chalcopyrite CuBSe2 by r²SCANh => calculated E_g (direct) 2.30 eV, theoretical density 5.72 g/cm3, decomposition energy (negative if stable) 3 meV/atom
LaGaO3 (lanthanum gallate) (space group Imma) by DFT-HSE06 => calculated E_g (direct) 5.34 eV, theoretical density 7.25 g/cm3; vs measured: LaGaO3 (orthorhombic perovskite, Pnma): band gap 4.4 eV; LaGaO3 (perovskite, Pnma): density 7.208 g/cm³ (from unit-cell volume)